First-principles data

- RhPt5 [Cmmm]: r2SCAN+SOC calculated band gap Eg 0.00 eV
- Sr3Sb2P [P-62m], strained +2.4% in shear between [1-100] and [11-20]: hybrid DFT (HSE06) calculated band gap Eg 0.42 eV
- C30H20 [P-1]: HISS calculated band gap Eg 2.28 eV
- V3GaC2 [P63/mmc]: hybrid DFT (HSE06) calculated band gap Eg 0.00 eV
- C10H24P2O4 [C2/m], -1% uniaxial strain along [001]: r2SCAN+D3(BJ) calculated band gap Eg 3.75 eV
- Rb2K2Pb2SnSi [Amm2]: DFT (r2SCAN) calculated band gap Eg 0.00 eV
- TiIrRhIn [I-4m2]: WC calculated band gap Eg 0.00 eV
- Hf2CTe [P63/mmc]: hybrid DFT (HSE06) calculated band gap Eg 0.00 eV
- ScAl3B2N6 [P3m1], at 10 GPa: DFT (r2SCAN) calculated band gap Eg 2.48 eV
- KAgO2 [Pmmm], -3% biaxial strain in the (001) plane: hybrid DFT (HSE06) calculated band gap Eg 2.43 eV
- FePd3Ni4 [I4/mmm]: v2-sregTM calculated band gap Eg 0.00 eV
- B2AsBi [R3m], uniaxially strained by +2% along [11-20], zero transverse strain: hybrid DFT (HSE06) calculated band gap Eg 0.63 eV